Computed values

SiH2Cl2* → SiH2Cl* + Cl* on Si-terminated tetragonal WSi2(112) with 8.0 Cl/nm² preadsorbed, 1.24 nm² cell by rev-vdW-DF2 (remark: the layer has a lower arrangement that the search missed; the barrier may be too high, as the path starts above the reactants' lowest state; the surface itself rearranges; counts from the reactant's rearranged layer; the top may be too high, as its layer is in a higher form than the reactant's; may include a further rebuilding of the surface) => stretched Si-Cl bond length in the TS geometry (bond breaking) 2.33 Å, magnitude of the TS imaginary frequency with the slab atoms held fixed 180 cm⁻¹, net Bader charge of the adsorbate at the transition state -0.24 e, zero-point energy contribution to the forward activation barrier -0.04 eV
surface reaction SiHCl3* → SiHCl2* + Cl* over Si-terminated NiSi2(111) with a preadsorbed Cl density of 8.7 per nm², 1.15 nm² cell by rev-vdW-DF2 (remark: the barrier may be too high, as the path starts above the reactants' lowest state; the surface itself rearranges; the layer rearranges into a higher form than its reference, and a lower one may exist) => stretched Si-Cl bond length in the TS geometry (bond breaking) 2.35 Å, magnitude of the TS imaginary frequency with the slab atoms held fixed 113 cm⁻¹, net Bader charge of the adsorbate at the transition state -0.23 e, zero-point energy contribution to the forward activation barrier -0.03 eV
Si2Cl6* → SiCl2SiCl3* + Cl* on Co/Si-terminated CoSi(100) with 3.4 preadsorbed CO per nm², 1.17 nm² cell by rev-vdW-DF2 => stretched Si-Cl bond length in the TS geometry (bond breaking) 2.46 Å, magnitude of the TS imaginary frequency with the slab atoms held fixed 76 cm⁻¹, net Bader charge of the adsorbate at the transition state -0.58 e, zero-point energy contribution to the forward activation barrier -0.01 eV
the reaction SiHCl3* → SiHCl2* + Cl* on Ni-terminated δ-Ni2Si(100) (axes b < a < c) precovered with 22.9 Ni per nm², 1.05 nm² cell by rev-vdW-DF2 (remark: the saddle is mainly another motion than the bond's breaking) => stretched Si-Cl bond length in the TS geometry (bond breaking) 2.08 Å, magnitude of the TS imaginary frequency with the slab atoms held fixed 87 cm⁻¹, net Bader charge of the adsorbate at the transition state -0.07 e, zero-point energy contribution to the forward activation barrier 0.00 eV
surface reaction SiCl4_ad → SiCl3_ad + Cl_ad on Si-terminated Mo3Si(110) in the presence of 8.9 coadsorbed O per nm², 1.35 nm² cell by rev-vdW-DF2 (remark: the layer has a lower arrangement that the search missed; the layer rearranges into a higher form than its reference, and a lower one may exist) => stretched Si-Cl bond length in the TS geometry (bond breaking) 2.29 Å, magnitude of the TS imaginary frequency with the slab atoms held fixed 93 cm⁻¹, net Bader charge of the adsorbate at the transition state -0.24 e, zero-point energy contribution to the forward activation barrier -0.03 eV
the reaction Si2Cl6* → SiCl2SiCl3* + Cl* on Si-terminated NbSi2(10-12) precovered with 5.2 I per nm², 1.53 nm² cell by rev-vdW-DF2 (remark: DFT didn't follow the whole path) => stretched Si-Cl bond length in the TS geometry (bond breaking) 2.17 Å, magnitude of the TS imaginary frequency with the slab atoms held fixed 26 cm⁻¹, net Bader charge of the adsorbate at the transition state -0.49 e, zero-point energy contribution to the forward activation barrier -0.02 eV